AlCl3 adsorbed on a full inhibitor layer of aniline (bound by aniline → C6H6N* + ½ H2; 1.9 per nm²), less one molecule per cell, on bare Ru(0001) slab (1.57 nm² slab cell, gas phase at 10 Pa) was studied in transition-state theory on rev-vdW-DF2//r2SCAN+rVV10 (remark: not checked against measurements; with estimated vibrations), where its log10 of the equilibrium site occupancy (fraction of sites) by the intact molecule at 250 °C, neglecting reactions equals 0.0.
An O atom (bonded to 1 In, 1 Ga and 2 Zn at 1.93 to 2.19 Å) in melt-quenched amorphous InGaZnO₄ (quench rate 270 K/ps) (quenched structure 6, no defects) was studied in r2SCAN (remark: such values missed their lab check; a learned potential made the glass), where its oxygen-17 quadrupolar coupling C_Q equals -2.89 MHz and its asymmetry parameter η of the electric field gradient tensor equals 0.12.
gaseous SnCl2(NH2)2 was studied in PBE0-D3(BJ), where its Sn-Cl bond length (central atom to ligand) equals 2.324 Å, its Sn-N bond length (central atom to ligand) equals 1.999 Å, its IAO atomic charge at the Sn centre equals 1.44 e and its QTAIM charge on the central Sn equals 2.12 e.
N occupying the oxygen site in amorphous 1:3:2 In-Ga-Zn oxide (site: O, original bonds: O–Ga 1.86 Å, O–Ga 1.89 Å, O–In 2.19 Å) was studied in HSE06 (relaxed in HSE06) (remark: a learned potential made the glass; not checked against measurements, and a related check on crystals missed; the RPA puts such levels lower in energy; one site in one model; includes a lasting rearrangement of the glass), where its E_CBM - E(1+/1-) equals 1.28 eV.
Within RPBE//rev-vdW-DF2, the reaction NHN* → NH* + N* on Cu(111) is found to have an activation energy from the adsorbed reactant of 1.55 eV.
Within rev-vdW-DF2, Ti(NH3)CpCl2 adsorbed on N/Ti-terminated TiN(100) (remark: some starts fell apart, so it may be short-lived) is found to have a Ti–N bond length in the adsorbate of 2.32 Å.
The etch step *AlCl + HCl(g) → *AlCl-Cl + H (on 1 Cl) (HCl splitting its H-Cl bond) on chlorinated α-Al2O3(0001), with 5.1 terminal Cl and 5.1 bridging OH per nm² (1.37 nm² cell) was studied in r2SCAN+rVV10 (remark: charges from the smooth valence density), where its sum of the Bader charges of the atoms from the gas phase at the TS equals -0.16 e.
Within DD-r2SCAN, Re substituting for Si in α-quartz O₂Si in No. 154 (total magnetic moment 1 μB for q = +2 and 2 μB for q = +1) (remark: such values missed their lab check) is found to have a vertical PL energy, conduction band electron captured by the defect at q = +2 of 6.47 eV, a vertical photoionisation energy for electron release from charge state +1 of 9.23 eV, a vertical photoluminescence energy for hole capture at charge +1 of 1.35 eV and a vertical excitation energy from the VBM to the defect level, initial charge state +2 of 4.11 eV.
Within HSE06//r2SCAN+rVV10, the removal of one surface atom as SiF4(g) on Si(100)-(2×1), with one Cl on each dimer atom, after replacing 5.1 Cl per nm² by F (1.18 nm² cell) (remark: not checked against measurements; an upper bound) is found to have an energy cost of removal at the easiest site found, with any ligands abstracted from the surface of 4.17 eV.
near-interfacial V_O in an amorphous Al₂O₃/InGaZnO₄ bilayer, both layers amorphous (a-InGaZnO₄ side, 3.9 Å from interface 2, local coordination 3 Ga + 1 Zn) was studied in r2SCAN (remark: one site in one model; one charge is only metastable; the glass itself may hold the carrier; an unsure charge correction; the same calculation in HSE06 missed its lab check), where its defect level (+1/0) above EV of a-InGaZnO₄ equals 1.75 eV.
Within LAK on r2SCAN geometries, an O atom (bonded to 3 In; 3.80 Å from the defect) at an O vacancy (charge +2; the missing O was bonded to 3 In; nearest metals In at 2.1 Å, In at 2.2 Å, In at 2.3 Å, In at 3.2 Å and In at 3.3 Å) in amorphous In-Ga-Zn-O (In:Ga:Zn = 3:1:1) (remark: such values missed their lab check; a learned potential made the glass) is found to have an oxygen-17 quadrupolar coupling C_Q of 5.10 MHz.
Within BEEF-vdW on rescaled rev-vdW-DF2 geometries, substitutional P at the Ta site 1.2 Å below the Si-terminated TaSi₂(10-12) surface (relaxed P position: off-site) (remark: the same calculation in rev-vdW-DF2 missed its lab check on pure metals; metastable, as the impurity lies lower away from the site; reference state: metastable, as a structure with a displaced host atom lies lower) is found to have an E_seg (vs. equivalent site 4.2 Å deep, negative when this site is preferred) of -1.63 eV.
A C atom (bonded to O and 2 C, and to W of the surface) of intact adsorbed acetone on W(110) (clean surface) (coverage = 0.88/nm2) was studied in r2SCAN ΔSCF on r2SCAN+rVV10 geometries (remark: its lab check passed, but had no case like this), where its binding energy of the C 1s photoemission line (zero at the Fermi level, calibrated using one measured line) equals 285.09 eV.
Within r2SCAN-D4//ωB97X-D3(BJ), the gas-phase dissociative ionization e⁻ + Ir(CO)(N2) → Ir(N2) + CO⁺ + 2 e⁻ (remark: not checked against measurements) is found to have a thermochemical reaction threshold ΔE(0 K) of 16.95 eV.
the gas-phase reaction [BCl2(NH2)]2 → 2 BCl2(NH2) was studied in a collision-limit estimate on PBE0-D3(BJ) (remark: not checked against measurements), where its log10 of the upper limit to the high-pressure-limit rate constant (s⁻¹) at 200 °C equals 12.0.
Within r2SCAN, an O atom (bonded to 3 In and 1 Zn; 2.62 Å from the defect) at interstitial H (charge -1; as H on metal; nearest metals Zn at 1.7 Å, In at 1.8 Å, Zn at 2.5 Å, In at 2.8 Å and Zn at 3.3 Å) in amorphous ternary oxide containing indium and zinc in a mole ratio of 1 to 1 (remark: not checked against measurements; a learned potential made the glass; usually not the lowest form at this charge; without the cell's charged background, about 0.2 eV higher per unit of positive charge; with the core hole its sign may differ) is found to have an O 1s binding energy shift in the initial-state approximation, relative to the O mean in the pristine film of 0.06 eV and a defect-induced initial-state shift in the O 1s binding energy of the same atom of -0.40 eV.